First-principles data

- CrAl (Fd-3m), -1.5% biaxial strain in the (110) plane: DFT-LDA average volume per atom 11.9 A^3/atom